DFT results

| formula | system | theory | remark | result |
|---|---|---|---|---|
| gaseous Ga(SiH3)2 | name: bis(silyl)gallium | r2SCAN-D4//ωB97X-D3(BJ) | not checked against measurements | ionization energy without geometry relaxation 7.23 eV; AIE 6.36 eV; vertical electron affinity EA_v 1.19 eV; EA (adiabatic) 1.83 eV; VDE (anion) 2.42 eV |
| gas-phase dissociative electron attachment e⁻ + SiCl2(SMe) → SiCl2⁻ + SMe | - | ωB97M-V//ωB97X-D3(BJ) | not checked against measurements | E_th (thermochemical, 0 K) 0.69 eV |
| clean 2×1-reconstructed Si(001) surface | band of the antisymmetric deformation of GeH3 bonded to Ge (2 modes per cell) at the reacting site after the step GeH4(g) → GeH3* + H* (at neighbouring atoms of two dimers in one row (bare Si and bare Ge)), 2.4 nm² per periodic cell | DFT (PBEsol) | not checked against measurements; the product may have lower forms | surface-normal component of the infrared intensity per cell 0.4 km/mol |
| amorphous In-Ga-Zn oxide (In:Ga:Zn = 3:2:1) | O atom (neighbours Ga at 1.82 Å (which has 4 O), In at 2.04 Å (4 O), In at 2.18 Å (5 O); 2.54 Å from the defect) at an O vacancy holding one H (charge +1; as H on metal; the missing O was bonded to 3 In and 1 Ga; nearest metals In at 1.9 Å, In at 2.2 Å, In at 2.6 Å, Ga at 2.7 Å and In at 3.8 Å) | r2SCAN meta-GGA | such values missed their lab check; a learned potential made the glass | ¹⁷O quadrupole coupling constant (C_Q) 5.80 MHz; quadrupolar asymmetry 0.45 |